Calculated properties

Task: estimate the r²SCAN+D4 result for AsSe2 (R-3m) (remark: doubtful: it includes the strain energy of another functional's geometry).
Answer: formation energy 0.00 eV atom⁻¹

Q: What does r²SCAN+D3(BJ) give for C7H7IO4 (P-1)?
A: The volume is 11.3 Å³/atom.